Computed values

compound & system & method & remark & Bi–S bond length at 6-coordinated Bi [angstrom] & shortest Ag–S bond length for 6-coordinate Ag [angstrom] & max. Ag-S distance (Ag CN = 6) [angstrom] \\
\hline
monolayer AgBiP2S6 in the CuInP2S6 structure & relaxed from polar initial geometry, dipole pointing upward & r2SCAN+rVV10 & not checked against measurements; it has no polar well & 2.84 & 2.73 & 2.82 \\